DFT results

compound & symmetry & system & theory & remark & result \\
\hline
Ca2Zn3InGa4 & C222 & Na substituting for Ca, 1 in 6 & GGA-PBEsol & - & average DOS within approximately ±0.4 eV of the Fermi level 0.316 states/eV per atom \\
uranium boride UB$_{2}$ & #191 & neutral O interstitial, supercell of 36 atoms & rMS-RPBEl & - & average DOS within approximately ±0.4 eV of the Fermi level 0.976 states/eV per atom \\
niobium selenide NbSe$_{2}$ & #194 & Co substituting for Nb (site 2 of 2), on 1 of 12 sublattice sites & r²SCAN+rVV10 & doubtful & average DOS within approximately ±0.4 eV of the Fermi level 0.464 states/eV per atom; net spin magnetic moment per cell 3.87 μ_B \\
yttrium niobium carbide Y$_{2}$Nb$_{16}$C$_{9}$ & #160 & large pair separation & optB88-vdW & - & average DOS within approximately ±0.4 eV of the Fermi level 0.638 states/eV per atom \\
Hf2Zr4CN5 & Pmmm & neutral Zr vacancy (site 1 of 3), 48-atom cell & HSE06 & - & average DOS within approximately ±0.4 eV of the Fermi level 0.235 states/eV per atom \\
Pt$_{2}$Cu$_{2}$Al intermetallic & #166 & neutral missing Cu atom, supercell of 35 atoms & r²SCAN+rVV10+SOC & - & average DOS within approximately ±0.4 eV of the Fermi level 0.557 states/eV per atom \\
PdNiCuIn$_{2}$ intermetallic & #156 & Ag substituting for Pd (next to 4 Cu, 4 In and 3 Ni), 16.7% Ag substitution & HSE03 & - & average DOS within approximately ±0.4 eV of the Fermi level 0.379 states/eV per atom \\
C15 RbBi$_{2}$ & - & K substituting for Rb, 12.5% K substitution & GGA-PBEsol & doubtful: the k-mesh, or the interpolation on it, may be too coarse & average DOS within approximately ±0.4 eV of the Fermi level 0.299 states/eV per atom \\
Mg3YCu8 & Cm & neutral Cu vacancy (site 2 of 4), 36-atom cell & GGA-PBEsol & - & average DOS within approximately ±0.4 eV of the Fermi level 0.468 states/eV per atom \\
PdNi$_{4}$In intermetallic & #216 & Ga substituting for In, on 1 of 4 sublattice sites & HISS & - & average DOS within approximately ±0.4 eV of the Fermi level 0.523 states/eV per atom \\
BaCu$_{2}$InSe$_{3}$S & #8 & - & N12 & - & average DOS within approximately ±0.4 eV of the Fermi level 0.332 states/eV per atom; excess enthalpy over a mechanical mixture of I$\bar{4}$2m BaCu$_{2}$InS$_{4}$ and I$\bar{4}$2m BaCu$_{2}$InSe$_{4}$ 3.528 meV per atom \\
ZrFe2Zn20 & Fd-3m & - & WC & - & average DOS within approximately ±0.4 eV of the Fermi level 0.305 states/eV per atom \\